Calculations on the (10-11) surface of Y4Pd2Ag (R-3m) (4.2 Å film) with BLYP (remark: doubtful: it includes the strain energy of another functional's geometry) yield an E_surf of 0.85 J/m^2.

With r²SCAN, we obtain for the (001) facet of Cu2Na2S4Zr (C2/m) (13.0 Å film) an E_surf of 0.34 J/m^2.

Calculations on the (010) facet of Al2Co3Ti (Cmmm) (6.1 Å film) with r²SCAN yield an E_surf of 2.45 J/m^2.

With BEEF-vdW, we obtain for the (010) facet of C6Nb2Ta3V (C2/m) (9.3 Å film) (remark: doubtful: it includes the strain energy of another functional's geometry) an E_surf of 3.24 J/m^2.

Calculations on the (010) surface of In2GaP2Sb (Cm) (8.4 Å film) with r²SCAN yield an E_surf of 0.55 J/m^2.

With r²SCAN+SOC, we obtain for the (010) surface of PtSn2 (P21/c) (13.1 Å film) (remark: doubtful: it includes the strain energy of another functional's geometry) an E_surf of 0.85 J/m^2.

With HSE, we obtain for the (10-10) surface of Y3Sb2S (P-3m1) (14.4 Å film) (remark: doubtful: it includes the strain energy of another functional's geometry) an E_surf of 1.36 J/m^2.

With r²SCAN, we obtain for the (110) facet of beta-nickel pyrophosphate (5.0 Å film) (remark: not the ground state) an E_surf of 0.72 J/m^2.

With HSE, we obtain for the (010) facet of CuLaO3 (Pbcm) (19.0 Å film) an E_surf of 0.98 J/m^2.

With r²SCAN+D3(BJ), we obtain for the (11-20) facet of AlC2MgV4 (P-6m2) (4.4 Å film) an E_surf of 2.94 J/m^2.

Calculations on the (010) facet of AlAs2Ga5P4 (Cm) (11.7 Å film) with GGA-PBEsol yield an E_surf of 0.76 J/m^2.

Calculations on the (010) surface of Ag3BrI2 (Imm2) (13.5 Å film) with r²SCAN yield an E_surf of 0.10 J/m^2.

With r²SCAN+D3(BJ), we obtain for the (11-20) surface of FrKCl2 (R-3m) (9.3 Å film) an E_surf of 0.28 J/m^2.

Calculations on the (10-11) facet of BaBi2Zn2 (P-3m1) (3.6 Å film) with optPBE-vdW (remark: doubtful: it includes the strain energy of another functional's geometry) yield an E_surf of 0.39 J/m^2.

Calculations on the (110) facet of Bi4Rh (P4/nbm) (13.3 Å film) with MACE-MPA-0 (machine-learned potential) yield an E_surf of 0.45 J/m^2.

Calculations on the (110) facet of CsMoO3 (P21/m) (8.0 Å film) with DFT-LDA (remark: doubtful: it includes the strain energy of another functional's geometry) yield an E_surf of 0.37 J/m^2.

With r²SCAN, we obtain for the (11-20) facet of CCrMoN (P3m1) (4.2 Å film) an E_surf of 3.04 J/m^2.

Calculations on the (11-20) surface of CaZnPH (P63mc) (6.0 Å film) with r²SCAN yield an E_surf of 0.83 J/m^2.

Calculations on the (010) surface of MgHgZnTe3 (Cm) (4.5 Å film) with BEEF-vdW (remark: doubtful: it includes the strain energy of another functional's geometry) yield an E_surf of 0.21 J/m^2.

Calculations on the (11-20) surface of RaSr2S3 (P-3m1) (8.7 Å film) with HISS (remark: doubtful: it includes the strain energy of another functional's geometry) yield an E_surf of 0.76 J/m^2.

Calculations on the (110) facet of Heusler HfPd2Sn (Fm-3m) (4.6 Å film) with HISS (remark: doubtful: it includes the strain energy of another functional's geometry) yield an E_surf of 1.45 J/m^2.

Calculations on the (110) facet of HfN2Sc (P4/mmm) (11.2 Å film) with PET-OMat-S (machine-learned potential) yield an E_surf of 1.22 J/m^2.

With r²SCAN, we obtain for the (11-20) facet of PtSbSe (P3m1) (7.8 Å film) an E_surf of 0.80 J/m^2.

Calculations on the (100) facet of Ge2Mn2Yb (I4/mmm) (7.8 Å film) with optB86b-vdW (remark: doubtful: it includes the strain energy of another functional's geometry) yield an E_surf of 1.74 J/m^2.

Calculations on the (010) surface of InGa3PAs3 (P1) (4.0 Å film) with r²SCAN+D3(BJ)-ATM yield an E_surf of 0.64 J/m^2.

With HSE, we obtain for the (11-20) surface of In3GaPAs3 (P3m1) (8.4 Å film) an E_surf of 0.48 J/m^2.

With PBEsol+SOC, we obtain for the (110) facet of inverse Heusler CoFe2Si (F-43m) (3.9 Å film) (remark: doubtful: it includes the strain energy of another functional's geometry) an E_surf of 2.61 J/m^2.

Calculations on the (0001) facet of Au2Ga2Sb (P63/mmc) (12.8 Å film) with r²SCAN+SOC yield an E_surf of 0.68 J/m^2.

Calculations on the (110) facet of CoGa5Rh4 (P4/mmm) (4.2 Å film) with GGA-PBEsol yield an E_surf of 1.74 J/m^2.

With HSE, we obtain for the (110) surface of Ti3WCo2 (P4/mmm) (8.6 Å film) (remark: doubtful: it includes the strain energy of another functional's geometry) an E_surf of 2.39 J/m^2.

Calculations on the (101) facet of Hf2Ir3Mg (P4/mmm) (12.0 Å film) with HSE (remark: doubtful: it includes the strain energy of another functional's geometry) yield an E_surf of 2.37 J/m^2.

With PET-OMAD-S (machine-learned potential), we obtain for the (001) facet of Au2Sn (I4/mmm) (12.7 Å film) an E_surf of 1.07 J/m^2.